{"compound": "MnCuGa", "space_group": "P63/mmc", "system": "(10-10) surface, 10.6 Å film", "method": "DFT-PBEsol", "density of states N(E) averaged over approximately EF ± 0.2 eV [states/eV per atom]": 0.679, "spin polarization near the Fermi level [%]": -39.23, "max. atomic spin moment ms [Bohr magnetons]": 3.205}
{"compound": "NiSbSn", "space_group": "R-3m, No. 166", "system": "(0001) slab, film thickness 21.1 Å", "method": "DFT-r2SCAN", "density of states N(E) averaged over approximately EF ± 0.2 eV [states/eV per atom]": 0.506}
{"compound": "BCCoLa", "space_group": "P4/nmm, No. 129", "system": "(100) slab, film thickness 9.3 Å", "method": "vdW-DF-cx", "density of states N(E) averaged over approximately EF ± 0.2 eV [states/eV per atom]": 0.719, "spin polarization near the Fermi level [%]": -42.05, "max. atomic spin moment ms [Bohr magnetons]": 0.620}
{"compound": "Rh2TaZn", "space_group": "I4/mmm, No. 139", "method": "r²SCAN+SOC", "density of states N(E) averaged over approximately EF ± 0.2 eV [states/eV per atom]": 0.299, "⟨vF⟩ [10⁵ m/s]": 6.499}
{"compound": "InGa3N3As", "space_group": "Cm", "method": "OFR2", "density of states N(E) averaged over approximately EF ± 0.2 eV [states/eV per atom]": 0.060}
{"compound": "TiMoCu", "space_group": "P4/nmm", "system": "(100) surface, 4.7 Å film", "method": "r²SCAN+D3(BJ)", "density of states N(E) averaged over approximately EF ± 0.2 eV [states/eV per atom]": 0.882}
{"compound": "Ag5AlLa6", "system": "film with its surfaces parallel to the (010) planes, approx. thickness: 8 Å, orientation: {110} (parent cubic basis), substitution: Zn for outermost Ag", "method": "DFT-HSE06", "remark": "doubtful", "density of states N(E) averaged over approximately EF ± 0.2 eV [states/eV per atom]": 0.727}
{"compound": "Ca3Pd2Sn3", "space_group": "C2/m, No. 12", "method": "DFT-r2SCAN", "density of states N(E) averaged over approximately EF ± 0.2 eV [states/eV per atom]": 0.398, "polycrystalline shear modulus in the Voigt-Reuss-Hill approximation [GPa]": 26.37, "isotropic Young's modulus in the Voigt–Reuss–Hill (VRH) scheme [GPa]": 67.47, "Poisson's ratio from the Hill-averaged bulk and shear moduli": 0.279, "longitudinal wave velocity of the polycrystalline aggregate [km/s]": 3.878, "polycrystalline transverse sound velocity [km/s]": 2.146}
{"compound": "IrRh4", "system": "film with its surfaces parallel to the (110) planes, approx. thickness: 8 Å, orientation: {210} (parent cubic basis), substitution: Cu for outermost Rh", "method": "DFT-HSE06", "density of states N(E) averaged over approximately EF ± 0.2 eV [states/eV per atom]": 0.764}
{"compound": "AlCoRuTi", "space_group": "F-43m, No. 216", "system": "(110) slab, film thickness 10.4 Å", "method": "r²SCAN+rVV10", "density of states N(E) averaged over approximately EF ± 0.2 eV [states/eV per atom]": 0.507}
{"compound": "MoW", "space_group": "Cmme, No. 67", "system": "(010) slab, film thickness 4.5 Å", "method": "optB88-vdW", "density of states N(E) averaged over approximately EF ± 0.2 eV [states/eV per atom]": 1.005}
{"compound": "Fe3NiPt2", "space_group": "C2/m, No. 12", "system": "(100) slab, film thickness 6.4 Å", "method": "GAM", "density of states N(E) averaged over approximately EF ± 0.2 eV [states/eV per atom]": 0.834, "spin polarization near the Fermi level [%]": -63.23, "max. atomic spin moment ms [Bohr magnetons]": 3.057}